Within GGA-PBEsol, a neutral P vacancy defect (site 3 of 3) in As2 Ga6 P3 Sb1 (No. 25) (24-atom cell, μi = μi(pure element)) is found to have a formation energy E_f of 2.46 eV. Bi1 Cs3 Se8 Y3 Zn3 (No. 8) (middle pair) was studied in PET-MAD-S 1.6 (machine-learned potential), where its pair interaction energy E_int (negative values indicate attraction) equals 0.139 eV. Within r²SCAN, Co1 Pd3 Se6 (No. 148) is found to have an elastic stiffness constant C33 of 69.60 GPa, an elastic stiffness constant C44 of 20.27 GPa, an isotropic Poisson ratio (VRH) of 0.333, a polycrystalline longitudinal sound velocity of 3.744 km s⁻¹, a S-wave velocity of the polycrystalline material of 1.874 km s⁻¹ and a Debye temperature ΘD from the average sound velocity of 231.7 K. The (0001) surface of MnAu3 (P63/mmc) (7.0 Å film) was studied in GGA-PBEsol (remark: not the ground state), where its work function Φ equals 4.92 eV.